Simulation summary

baddeleyite-type hafnia, nearest-neighbor C(O)–La(Hf) pair, charge 0, spin 1/2, on the O site with 4 Hf at a mean 2.20 Å, about C1 symmetry, nucleus: O with 3 Hf at 2.02 to 2.14 Å, 4.49 Å from the atom with the most spin
functional: HSE06
integrated p spin density inside the atomic PAW sphere: 0.012 electrons

hexagonal titanium diboride (#191), AlB2-type phase, under pure shear stress on (0001) along [1-100]
functional: r²SCAN
remark: not checked against measurements
engineering shear strain at peak shear stress: 31.5 %

tetragonal (P42/nmc) phase of ZrO2 doped with Eu on 12.5% of cation sites, with 3.12% of the O sites vacant for charge compensation, 0 GPa, Zr28Eu4O62 quasirandom supercell, single configuration
functional: r2SCAN+rVV10
average QTAIM atomic charge of Eu: 2.23 e
average QTAIM atomic charge of Zr: 2.69 e
average QTAIM atomic charge of O: -1.36 e

Se on the site of a dangling-bond As bonded to one As, one Ga and one In, near the Al2O3/As-terminated In0.5Ga0.5As(001) interface, In0.5Ga0.5As side of interface 2 with Al2O3 (lower In0.5Ga0.5As(001) face, As-terminated), distance 1.3 Å
functional: HSE06
remark: one site in one model; shallow levels aren't counted
charge state stable throughout the band gap of In0.5Ga0.5As: 0.00 e

hydroxyl-covered (0001) face of alpha-Al2O3 bearing 15.3 bridged OH groups per square nanometre, C atom (in C12H29N3Ta; bonded to N and 3 C) of the adsorbed product of the step O-H* + Ta(NtBu)(NEt2)3 → O-Ta(NtBu)(NEt2)2* + HNEt2, adsorbed at a surface density of 0.73 × 10¹⁴ per cm²
functional: HSE06 ΔSCF on r2SCAN+rVV10 geometries
remark: its lab check passed, but had no case like this; the product may have lower forms
BE(C 1s) relative to E_vac of the surface prior to adsorption (single-line experimental calibration): 289.81 eV

gaseous GeMe3(dmp), name: (3-dimethylaminopropyl)trimethylgermane
functional: binary-encounter-Bethe (BEB) theory on Hartree-Fock orbitals with an ωB97M-V threshold
remark: not checked against measurements
electron-impact TICS at 70 eV: 27.7 Å²
electron-impact TICS at 100 eV: 26.9 Å²
electron-impact TICS at 200 eV: 21.2 Å²
electron-impact TICS at 500 eV: 12.3 Å²
electron-impact TICS at 1000 eV: 7.42 Å²

gaseous Re(Me)4O, from the crystal with space group C2/c, 2 formula units per primitive cell
functional: rev-vdW-DF2
total dipole moment: 2.11 D
average Re-O bond distance: 1.708 Å
average Re-C bond distance: 2.124 Å

a-InZnO (In:Zn = 1:5), O atom (neighbours Zn at 1.95 Å (which has 4 O), Zn at 1.99 Å (4 O), Zn at 1.99 Å (4 O), Zn at 2.05 Å (5 O)), quenched sample no. 5, free of defects, convolved with a 1 eV broadening function, energies calibrated on the observed peak of ZnO
functional: r2SCAN with half a core hole
remark: such values missed their lab check; a learned potential made the glass
O K-edge absorption onset at a cross section of 0.25 Mb: 532.00 eV
intensity-weighted mean energy of the O K-edge absorption (528–548 eV): 539.06 eV
O K-edge XANES peak energy (peak 1 of 4): 535.1 eV
photon energy of O K-edge absorption peak 2 of 4: 537.5 eV
O K-edge absorption peak energy (3rd of 4 peaks): 543.8 eV
4th peak energy in O K-XANES (of 4 peaks): 547.0 eV

tetragonal (P42/nmc) phase of HfO2 doped with Be on 3.12% of cation sites, with 1.56% of the O sites vacant for charge compensation, polar-phase (111) in-plane lattice, ε_∥ = -2%, this phase in its lowest-energy epitaxial orientation, single quasirandom Hf31BeO63 supercell
functional: HSE06 on r2SCAN+rVV10 geometries
remark: not checked against measurements; the tetragonal cell is distorted, and is tetragonal only on average
calculated VBM–CBM gap (counting any defect levels): 5.94 eV

interstitial H in amorphous InGaZnO4 of low density (5.24 g/cm³), 168-atom sample no. 6, Fermi level at the conduction band minimum, against ½H2
functional: HISS
remark: a learned potential made the glass; not checked against measurements; includes a lasting rearrangement of the glass
energy of formation at the most favourable site as a hydroxyl group with two neighbouring trapped electrons (charge -1): -0.53 eV

a-In–Ga–Zn–O with cation ratio In:Ga:Zn = 2:3:1, In atom (bonded to 6 O; 3.62 Å from the defect) at interstitial H (charge -1; as a hydroxyl; nearest metals Zn at 2.4 Å, Ga at 2.6 Å, In at 2.7 Å, In at 2.8 Å and Ga at 3.0 Å)
functional: LAK on r2SCAN geometries
remark: such values missed their lab check, which had only other elements; a learned potential made the glass; it may ionize in a larger cell; metals trap two of the electrons, and in HSE06 such forms are almost never as stable as charge +1
¹¹⁵In NMR quadrupolar coupling parameter C_Q: -239 MHz

α-cristobalite SiO2(101) with 4.9 single silanols per nm², reaction Ga-O-H* + ZrCl4 → Ga-O-ZrCl3* + HCl (next cycle's ligand exchange; following O-H* + GaMe3 → O-GaMe2* + CH4 and then O-GaMe2* + H2O → O-GaMe(OH)* + CH4 and then O-GaMe(OH)* + H2O → O-Ga(OH)2* + CH4; the grafted Ga is bonded to one O and one OH of the surface), 1.63 nm² cell
functional: RPBE//r2SCAN+rVV10
remark: not checked against measurements; the starting surface has a lower form
reactant adsorption energy (negative if bound): -0.36 eV
reaction energy with reactants and products at infinite separation: 0.20 eV
overall reaction energy at the most favourable site found (isolated reactants → isolated products): 0.18 eV
reaction energy from isolated reactants to adsorbed products (before desorption): 0.47 eV
volatile by-product desorption energy: -0.27 eV

gas-phase abstraction MoO2(acac)2 + CH3 → MoO2(CH3C(O)CHC(CH2)O)(acac) + CH4, acac: acetylacetonate
functional: transition-state theory with Eckart tunneling on PBE0-D3(BJ)//ωB97X-D3(BJ)
remark: not checked against measurements
log10 k_HPL at 100 °C (k in cm³/molecule/s): -15.7
log10 k_HPL at 200 °C (k in cm³/molecule/s): -15.3
log10 k_HPL at 300 °C (k in cm³/molecule/s): -15.0
log10 k_HPL at 400 °C (k in cm³/molecule/s): -14.7

amorphous In-Ga-Zn oxide (In:Ga:Zn = 1:3:6), Zn atom (bonded to 4 O; 3.88 Å from the defect) at interstitial H (charge -1; as a hydroxyl; nearest metals Ga at 2.3 Å, Zn at 2.3 Å, Zn at 2.6 Å, Zn at 2.7 Å and Zn at 2.8 Å)
functional: r²SCAN
remark: such values missed their lab check; a learned potential made the glass; metals trap two of the electrons, and in HSE06 such forms are almost never as stable as charge +1; the sign means little, as η is near 1
C_Q(⁶⁷Zn): 20.7 MHz
quadrupolar asymmetry: 0.97

hafnon (hafnium silicate), nearest-neighbor Si(Hf)–Ti(Hf) pair, charge +1, spin 1/2, about C1 symmetry, nucleus: O with 1 Si at 1.56 Å and 1 Hf at 2.01 Å, 2.63 Å from the atom with the most spin
functional: HSE06
isotropic ¹⁷O HFCC: -4.72 MHz
A_dip(¹⁷O) (A∥ = A_iso + 2A_dip): -7.99 MHz
nuclear quadrupole coupling constant of ¹⁷O: -3.55 MHz
η_EFG: 0.22
atomic spin population (Voronoi partitioning): 0.044 electrons
atomic s spin population ρ_s (PAW sphere): 0.001 electrons

GaN in the NaCl (B1) structure containing 16.7% calcium and 8.33% niobium on the metal sites, 0 GPa, Ga36Ca8Nb4N48 quasirandom supercell, single configuration
functional: LDA
remark: not checked against measurements
unit-cell parameter a: 4.382 Å

orthorhombic dinickel silicide (#62), vacancy-mediated migration of Ir, replacing nickel, paired with a nickel vacancy, b the shortest and c the longest axis
functional: optB86b-vdW on r2SCAN geometries
remark: the same calculation in r2SCAN missed its lab check
E_a for diffusion at constant c_v: 1.22 eV

coherent periodic TiO2/SiO2 multilayer in the anatase structure with (100)-oriented layers, 3 and 1 cation planes in turn, stress-free, space group Pmma, the ideal anatase cell's axes, single domain at 0 K and fixed strain
functional: r2SCAN+rVV10 with PBEsol's Born charges and ε∞
remark: this method missed its lab check
out-of-plane dielectric constant between fields of ±1 MV/cm: 30.5
induced polarization perpendicular to the layers at E = 1 MV/cm: 2.61 μC cm⁻²
energy stored per unit volume at 1 MV/cm along the layer normal: 1.30 J/cm³

CHCCHCC adsorbed on Al/Co-terminated CoAl(110) precovered with 4.4 O per nm², 0.91 nm² cell
functional: RPBE//rev-vdW-DF2
remark: the same calculation in rev-vdW-DF2 missed its lab check on clean surfaces; the layer rearranges into a lower form than its reference
formation energy relative to CH4(g) and H2(g): 8.02 eV
adsorption energy penalty vs. the clean surface (positive = weaker binding): 0.44 eV

the reaction HCOOH* → CHOH* + O* on Mo(321) precovered with 1.2 PhEt per nm², 1.67 nm² cell, PhEt: ethylbenzene
functional: rev-vdW-DF2
remark: not checked against measurements
reaction energy for separately adsorbed reactants and products: -1.16 eV

aqueous cleavage of the Si-N bond of Si(OPO(OH)2)(OH)2-NHSiH3 (a cluster model of nitride in phosphoric acid) by H2PO4⁻, explicit solvation by 3 further H2O, 1 mol dm⁻³ etchant, by an associative mechanism
functional: ωB97M-V/C-PCM//B3LYP-D4
remark: this method missed its lab check; the change with temperature is unreliable; ωB97M-V's Si-N barriers are far below those from measured etch rates
log10(k_Eyring/s⁻¹) per bond at 80 °C with 1 mol/L etchant: 6.9
log10(k_Eyring/s⁻¹) per bond at 160 °C with 1 mol/L etchant: 7.9

Al(CH3CH(CH2)CH3)(dmap) adsorbed on Al-terminated Ni2Al3(10-11), dmap: 1-dimethylamino-2-propoxide
functional: rev-vdW-DF2
remark: this method missed its lab check
formation energy relative to Al(s), CH4(g), H2O(g), NH3(g) and H2(g): 3.76 eV

4L GaSe (AbbA BccB CaaC BccB stacking), site letters run upward through the stack, cations lowercase and anions uppercase
functional: optB86b-vdW
remark: not checked against measurements
atom-averaged electrostatic potential of layer 2 minus that of layer 1 (counting from the bottom): -12.8 mV
atom-averaged electrostatic potential of layer 3 minus that of layer 2 (counting from the bottom): -24.4 mV
atom-averaged electrostatic potential of layer 4 minus that of layer 3 (counting from the bottom): 13.7 mV

cubic platinum dialuminide (#225), fluorite structure, P = 4 GPa, (001)[110] shear, remaining stress components relaxed, shear stress and strain measured from the hydrostatically compressed reference
functional: RPBE
remark: past the peak, where the crystal may have given way; past the first instability in r2SCAN
τ_true at shear strain γ = 32.4%: 6.43 GPa

clean GaN(10-10) surface, Cl atom (bonded to N of the surface) of reacted Cl2 (split into Cl (on N) and Cl (on Ga)), adsorbed at a surface density of 1.01 × 10¹⁴ per cm²
functional: r2SCAN+rVV10
remark: other products may be lower
d(Cl–N_surf): 1.78 Å
height relative to the topmost heavy atom of the surface before adsorption: 1.5 Å

O vacancy with one H inside, in amorphous InMgO (cation ratio In:Mg = 5:1), averaged across sites
functional: HSE06 (relaxed in HSE06) + transition-state theory with r2SCAN prefactors
remark: a learned potential made the glass; not checked against measurements; in r2SCAN it would probably ionise first at some sites
log₁₀ Γ (Γ in s⁻¹), minimum-barrier H hop between metal sites, charge +1, T = 100 °C: -3.9
log₁₀ Γ (Γ in s⁻¹), minimum-barrier H hop between metal sites, charge +1, T = 250 °C: 0.9
log₁₀ Γ (Γ in s⁻¹), minimum-barrier H hop between metal sites, charge +1, T = 400 °C: 3.5

amorphous In-Ga-Zn oxide (In:Ga:Zn = 1:2:1), O atom (bonded to 2 In and 2 Ga; 2.81 Å from the defect) at interstitial H (charge -1; as H on metal; nearest metals In at 1.7 Å, Ga at 1.8 Å, Ga at 2.5 Å, Zn at 3.1 Å and Ga at 3.4 Å)
functional: r²SCAN
remark: not checked against measurements; a learned potential made the glass; usually not the lowest form at this charge; includes a lasting rearrangement of the glass; without the cell's charged background, about 0.2 eV higher per unit of positive charge; with the core hole its sign may differ
ΔE_B(O 1s, initial state) with respect to the pristine-film O average: -0.42 eV
initial-state O 1s core-level binding energy shift relative to the same atom in the defect-free structure: -0.01 eV

a-In–Ga–Zn–O with cation ratio In:Ga:Zn = 3:1:1, O atom (bonded to 1 In, 1 Ga and 1 Zn; 2.78 Å from the defect) at an O vacancy (charge +2; the missing O was bonded to 2 In and 2 Zn; nearest metals In at 2.0 Å, In at 2.2 Å, Zn at 2.6 Å, Zn at 2.9 Å and Zn at 3.1 Å)
functional: r²SCAN
remark: such values missed their lab check; a learned potential made the glass; includes a lasting rearrangement of the glass; the sign means little, as η is near 1
¹⁷O quadrupole coupling constant (C_Q): 4.42 MHz
quadrupolar asymmetry: 0.90

cubic cadmium sulphide (#216), Fe(i), best-case growth conditions for incorporation, μ_Fe = 0 eV with the elemental standard state as zero
functional: r2SCAN with HSE06 band edges
remark: a lower state may be missing; not checked against measurements
E_f(q = +2, E_F = E_VBM): -1.22 eV
E_f(q = +1, E_F = E_VBM): 0.27 eV
formation energy for E_F in the middle of the band gap: 0.89 eV

Ir(111), with a quarter layer of O in fcc hollows (2×2), band of the C-C stretch of CH bonded to two C and Ru (mixed with the bend of CH bonded to two C and Ru; the 4th highest in wavenumber of 4 such; one mode per cell) at the reacting site after the step Ru(EtCp)2 → C14H17Ru* + H* (Ru(EtCp)2 dissociates at a C-H bond of an ethyl's CH3), 1.0 nm² cell
functional: PBEsol
remark: such values missed their lab check in r2SCAN+rVV10; the product may have lower forms
harmonic vibrational frequency: 1034 1/cm

4H-silicon carbide, nearest-neighbor Si(C)–O(i) pair, at the h site of C, total magnetic moment 1 μ_B for q = -1 and 0 μ_B for q = -2
functional: HSE06
remark: one charge is never the lowest (negative U)
mass-weighted structural difference ΔQ = (Σ m_i ΔR_i²)^½ between charge states -1 and -2: 1.94 amu^½ Å
largest atomic displacement between the -1 and -2 charge states: 0.25 Å

tetragonal SrTiO3 (I4/mcm), Au on Ti's site, charge +1, atom: Au with 6 O at 1.98 Å, part of the defect
functional: r²SCAN
ground-state q_Bader(Au): 1.65 e